Simulation summary

r2SCAN (on a learned potential's structures, which DFT didn't relax again where its forces were small, with any size correction from that potential's own relaxations) run on CePrF6 (P321), ion: F, by: vacancy, directions: 3 (remark: here with no correction for the supercell's size) finished: migration barrier Em for 3D F diffusion by the vacancy mechanism = 0.20 eV